Relaxed structures from a DFT study of these cases:
- a parallel bilayer of WSi2N4 in AbBcBbA BcCaCcB stacking; under a vertical pressure of 4 GPa, sites lettered from the bottom, anions in capitals
- a parallel bilayer of WSi2N4 midway between AbBcBbA BcCaCcB and AbBcBbA CaAbAaC stacking; under a vertical pressure of 4 GPa, sites lettered from the bottom, anions in capitals
- a parallel bilayer of WSi2N4 in AbBcBbA AbBcBbA stacking; under a vertical pressure of 4 GPa, sites lettered from the bottom, anions in capitals
- a parallel bilayer of WSi2N4 sliding from AbBcBbA BcCaCcB to AbBcBbA CaAbAaC stacking; under a vertical pressure of 4 GPa, sites lettered from the bottom, anions in capitals
- a parallel bilayer of WSi2N4 with its upper layer shifted 1/6 of the cell's long diagonal from AbBcBbA AbBcBbA stacking; under a vertical pressure of 4 GPa, sites lettered from the bottom, anions in capitals
- a parallel bilayer of WSi2N4 with its upper layer shifted 5/12 of the cell's long diagonal from AbBcBbA AbBcBbA stacking; under a vertical pressure of 4 GPa, sites lettered from the bottom, anions in capitals

They can include metastable forms, forms that only their symmetry keeps from distorting, and reference structures, such as a clean host or a free molecule. Many lattices were held, and may come from another functional.

A free-standing sheet (8 N, 4 Si and 2 W atoms), relaxed in r2SCAN+rVV10 under a vertical pressure of 4 GPa:
14
Lattice="2.5073 -1.4476 0 2.5073 1.4476 0 0 0 32" pbc="T T F"
N 0 0 7.501
Si 1.672 0 7.983
N 1.672 0 9.711
W 3.343 0 10.961
N 1.672 0 12.211
Si 1.672 0 13.939
N 0 0 14.424
N 0 0 17.576
Si 1.672 0 18.061
N 1.672 0 19.789
W 3.343 0 21.039
N 1.672 0 22.289
Si 1.672 0 24.017
N 0 0 24.499

A free-standing sheet (8 N, 4 Si and 2 W atoms), relaxed in r2SCAN+rVV10 with the layers' lateral shift held under a vertical pressure of 4 GPa:
14
Lattice="2.5073 -1.4476 0 2.5073 1.4476 0 0 0 32" pbc="T T F"
N 0.02 0 7.604
Si 1.692 0 8.085
N 1.681 0 9.814
W 3.349 0 11.064
N 1.672 0 12.313
Si 1.645 0 14.041
N 4.985 0 14.525
N 0.863 0 17.475
Si 2.532 0 17.959
N 2.507 0 19.687
W 4.174 0 20.936
N 2.499 0 22.186
Si 2.488 0 23.915
N 0.816 0 24.397

A free-standing sheet (8 N, 4 Si and 2 W atoms), relaxed in r2SCAN+rVV10 under a vertical pressure of 4 GPa:
14
Lattice="2.5073 -1.4476 0 2.5073 1.4476 0 0 0 32" pbc="T T F"
N 0 0 7.708
Si 1.672 0 8.19
N 1.672 0 9.918
W 3.343 0 11.168
N 1.672 0 12.418
Si 1.672 0 14.146
N 0 0 14.628
N 1.672 0 17.37
Si 3.343 0 17.854
N 3.343 0 19.582
W 0 0 20.832
N 3.343 0 22.082
Si 3.343 0 23.81
N 1.672 0 24.292

A free-standing sheet (8 N, 4 Si and 2 W atoms), relaxed in r2SCAN+rVV10 with the layers' lateral shift held under a vertical pressure of 4 GPa:
14
Lattice="2.5073 -1.4476 0 2.5073 1.4476 0 0 0 32" pbc="T T F"
N 5.007 0 7.692
Si 1.664 0 8.173
N 1.668 0 9.902
W 3.341 0 11.152
N 1.671 0 12.401
Si 1.682 0 14.129
N 0.01 0 14.612
N 2.08 0 17.387
Si 3.754 0 17.871
N 3.761 0 19.599
W 0.419 0 20.849
N 3.763 0 22.098
Si 3.767 0 23.827
N 2.096 0 24.309

A free-standing sheet (8 N, 4 Si and 2 W atoms), relaxed in r2SCAN+rVV10 with the layers' lateral shift held under a vertical pressure of 4 GPa:
14
Lattice="2.5073 -1.4476 0 2.5073 1.4476 0 0 0 32" pbc="T T F"
N 5.014 0 7.676
Si 1.671 0 8.157
N 1.671 0 9.886
W 3.342 0 11.135
N 1.671 0 12.385
Si 1.673 0 14.113
N 0.001 0 14.596
N 2.508 0 17.404
Si 4.181 0 17.887
N 4.178 0 19.615
W 0.835 0 20.865
N 4.178 0 22.114
Si 4.178 0 23.843
N 2.507 0 24.324

A free-standing sheet (8 N, 4 Si and 2 W atoms), relaxed in rev-vdW-DF2 under a vertical pressure of 4 GPa:
14
Lattice="2.5192 -1.4544 0 2.5192 1.4544 0 0 0 32" pbc="T T F"
N 0 0 7.473
Si 1.679 0 7.96
N 1.679 0 9.699
W 3.359 0 10.949
N 1.679 0 12.199
Si 1.679 0 13.937
N 0 0 14.429
N 0 0 17.571
Si 1.679 0 18.063
N 1.679 0 19.801
W 3.359 0 21.051
N 1.679 0 22.301
Si 1.679 0 24.04
N 0 0 24.527

A free-standing sheet (8 N, 4 Si and 2 W atoms), relaxed in rev-vdW-DF2 with the layers' lateral shift held under a vertical pressure of 4 GPa:
14
Lattice="2.5192 -1.4544 0 2.5192 1.4544 0 0 0 32" pbc="T T F"
N 0.021 0 7.578
Si 1.7 0 8.065
N 1.689 0 9.803
W 3.365 0 11.053
N 1.681 0 12.303
Si 1.652 0 14.041
N 5.008 0 14.532
N 0.868 0 17.468
Si 2.544 0 17.959
N 2.519 0 19.697
W 4.194 0 20.947
N 2.511 0 22.197
Si 2.499 0 23.935
N 0.819 0 24.422

A free-standing sheet (8 N, 4 Si and 2 W atoms), relaxed in rev-vdW-DF2 under a vertical pressure of 4 GPa:
14
Lattice="2.5192 -1.4544 0 2.5192 1.4544 0 0 0 32" pbc="T T F"
N 0 0 7.686
Si 1.679 0 8.172
N 1.679 0 9.911
W 3.359 0 11.161
N 1.679 0 12.411
Si 1.679 0 14.149
N 0 0 14.637
N 1.679 0 17.361
Si 3.359 0 17.852
N 3.359 0 19.59
W 0 0 20.839
N 3.359 0 22.089
Si 3.359 0 23.828
N 1.679 0 24.315

A free-standing sheet (8 N, 4 Si and 2 W atoms), relaxed in rev-vdW-DF2 with the layers' lateral shift held under a vertical pressure of 4 GPa:
14
Lattice="2.5192 -1.4544 0 2.5192 1.4544 0 0 0 32" pbc="T T F"
N 5.031 0 7.667
Si 1.672 0 8.154
N 1.676 0 9.893
W 3.357 0 11.143
N 1.679 0 12.392
Si 1.69 0 14.131
N 0.011 0 14.619
N 2.09 0 17.379
Si 3.771 0 17.87
N 3.779 0 19.608
W 0.421 0 20.858
N 3.781 0 22.107
Si 3.785 0 23.846
N 2.106 0 24.333

A free-standing sheet (8 N, 4 Si and 2 W atoms), relaxed in rev-vdW-DF2 with the layers' lateral shift held under a vertical pressure of 4 GPa:
14
Lattice="2.5192 -1.4544 0 2.5192 1.4544 0 0 0 32" pbc="T T F"
N 5.038 0 7.649
Si 1.679 0 8.135
N 1.679 0 9.874
W 3.358 0 11.124
N 1.679 0 12.374
Si 1.682 0 14.112
N 0.001 0 14.602
N 2.52 0 17.398
Si 4.201 0 17.888
N 4.198 0 19.626
W 0.839 0 20.876
N 4.198 0 22.126
Si 4.198 0 23.865
N 2.519 0 24.351

A free-standing sheet (8 N, 4 Si and 2 W atoms), relaxed in optB86b-vdW under a vertical pressure of 4 GPa:
14
Lattice="2.5187 -1.4542 0 2.5187 1.4542 0 0 0 32" pbc="T T F"
N 0 0 7.47
Si 1.679 0 7.959
N 1.679 0 9.698
W 3.358 0 10.948
N 1.679 0 12.198
Si 1.679 0 13.937
N 0 0 14.431
N 0 0 17.569
Si 1.679 0 18.063
N 1.679 0 19.802
W 3.358 0 21.052
N 1.679 0 22.302
Si 1.679 0 24.041
N 0 0 24.53

A free-standing sheet (8 N, 4 Si and 2 W atoms), relaxed in optB86b-vdW with the layers' lateral shift held under a vertical pressure of 4 GPa:
14
Lattice="2.5187 -1.4542 0 2.5187 1.4542 0 0 0 32" pbc="T T F"
N 0.021 0 7.573
Si 1.7 0 8.063
N 1.688 0 9.802
W 3.364 0 11.052
N 1.68 0 12.302
Si 1.651 0 14.041
N 5.007 0 14.534
N 0.868 0 17.466
Si 2.544 0 17.96
N 2.518 0 19.698
W 4.193 0 20.948
N 2.51 0 22.198
Si 2.498 0 23.937
N 0.819 0 24.427

A free-standing sheet (8 N, 4 Si and 2 W atoms), relaxed in optB86b-vdW under a vertical pressure of 4 GPa:
14
Lattice="2.5187 -1.4542 0 2.5187 1.4542 0 0 0 32" pbc="T T F"
N 0 0 7.682
Si 1.679 0 8.171
N 1.679 0 9.91
W 3.358 0 11.16
N 1.679 0 12.41
Si 1.679 0 14.149
N 0 0 14.639
N 1.679 0 17.359
Si 3.358 0 17.852
N 3.358 0 19.59
W 0 0 20.84
N 3.358 0 22.09
Si 3.358 0 23.829
N 1.679 0 24.319

A free-standing sheet (8 N, 4 Si and 2 W atoms), relaxed in optB86b-vdW with the layers' lateral shift held under a vertical pressure of 4 GPa:
14
Lattice="2.5187 -1.4542 0 2.5187 1.4542 0 0 0 32" pbc="T T F"
N 5.03 0 7.662
Si 1.672 0 8.152
N 1.676 0 9.891
W 3.356 0 11.141
N 1.678 0 12.391
Si 1.69 0 14.13
N 0.011 0 14.621
N 2.089 0 17.378
Si 3.77 0 17.871
N 3.778 0 19.609
W 0.421 0 20.859
N 3.781 0 22.109
Si 3.785 0 23.848
N 2.106 0 24.338

A free-standing sheet (8 N, 4 Si and 2 W atoms), relaxed in optB86b-vdW with the layers' lateral shift held under a vertical pressure of 4 GPa:
14
Lattice="2.5187 -1.4542 0 2.5187 1.4542 0 0 0 32" pbc="T T F"
N 5.037 0 7.644
Si 1.678 0 8.134
N 1.678 0 9.873
W 3.358 0 11.123
N 1.678 0 12.373
Si 1.681 0 14.112
N 0.001 0 14.604
N 2.52 0 17.396
Si 4.2 0 17.888
N 4.197 0 19.627
W 0.839 0 20.877
N 4.197 0 22.127
Si 4.197 0 23.866
N 2.518 0 24.356

A free-standing sheet (8 N, 4 Si and 2 W atoms), relaxed in LDA under a vertical pressure of 4 GPa:
14
Lattice="2.4984 -1.4425 0 2.4984 1.4425 0 0 0 32" pbc="T T F"
N 0 0 7.539
Si 1.666 0 8.019
N 1.666 0 9.746
W 3.331 0 10.982
N 1.666 0 12.218
Si 1.666 0 13.944
N 0 0 14.43
N 0 0 17.57
Si 1.666 0 18.056
N 1.666 0 19.782
W 3.331 0 21.018
N 1.666 0 22.254
Si 1.666 0 23.981
N 0 0 24.461

A free-standing sheet (8 N, 4 Si and 2 W atoms), relaxed in LDA with the layers' lateral shift held under a vertical pressure of 4 GPa:
14
Lattice="2.4984 -1.4425 0 2.4984 1.4425 0 0 0 32" pbc="T T F"
N 0.019 0 7.648
Si 1.685 0 8.129
N 1.674 0 9.855
W 3.337 0 11.091
N 1.667 0 12.328
Si 1.64 0 14.054
N 4.969 0 14.538
N 0.859 0 17.462
Si 2.522 0 17.946
N 2.498 0 19.672
W 4.16 0 20.909
N 2.491 0 22.145
Si 2.48 0 23.871
N 0.814 0 24.352

A free-standing sheet (8 N, 4 Si and 2 W atoms), relaxed in LDA under a vertical pressure of 4 GPa:
14
Lattice="2.4984 -1.4425 0 2.4984 1.4425 0 0 0 32" pbc="T T F"
N 0 0 7.768
Si 1.666 0 8.249
N 1.666 0 9.975
W 3.331 0 11.211
N 1.666 0 12.448
Si 1.666 0 14.174
N 0 0 14.655
N 1.666 0 17.343
Si 3.331 0 17.827
N 3.331 0 19.553
W 0 0 20.789
N 3.331 0 22.025
Si 3.331 0 23.752
N 1.666 0 24.232

A free-standing sheet (8 N, 4 Si and 2 W atoms), relaxed in LDA with the layers' lateral shift held under a vertical pressure of 4 GPa:
14
Lattice="2.4984 -1.4425 0 2.4984 1.4425 0 0 0 32" pbc="T T F"
N 4.989 0 7.746
Si 1.658 0 8.227
N 1.662 0 9.954
W 3.329 0 11.19
N 1.665 0 12.426
Si 1.676 0 14.152
N 0.011 0 14.634
N 2.073 0 17.364
Si 3.74 0 17.848
N 3.747 0 19.574
W 0.418 0 20.81
N 3.75 0 22.047
Si 3.754 0 23.773
N 2.089 0 24.254

A free-standing sheet (8 N, 4 Si and 2 W atoms), relaxed in LDA with the layers' lateral shift held under a vertical pressure of 4 GPa:
14
Lattice="2.4984 -1.4425 0 2.4984 1.4425 0 0 0 32" pbc="T T F"
N 4.996 0 7.728
Si 1.665 0 8.208
N 1.665 0 9.935
W 3.331 0 11.171
N 1.665 0 12.407
Si 1.668 0 14.133
N 0.001 0 14.616
N 2.5 0 17.384
Si 4.166 0 17.867
N 4.163 0 19.593
W 0.832 0 20.829
N 4.163 0 22.065
Si 4.163 0 23.792
N 2.498 0 24.272

A free-standing sheet (8 N, 4 Si and 2 W atoms), relaxed in r2SCAN+rVV10 with the layers' lateral shift held under a vertical pressure of 4 GPa:
14
Lattice="2.5073 -1.4476 0 2.5073 1.4476 0 0 0 32" pbc="T T F"
N 2.507 1.43 7.65
Si 1.671 -0.017 8.131
N 1.671 -0.007 9.86
W 3.342 -0.004 11.11
N 1.671 -0.001 12.36
Si 1.673 0.022 14.087
N 2.508 -1.423 14.571
N 2.508 0.337 17.429
Si 4.181 0.34 17.913
N 4.178 0.363 19.64
W 0.835 0.366 20.89
N 4.178 0.369 22.14
Si 4.178 0.379 23.869
N 2.507 0.379 24.35
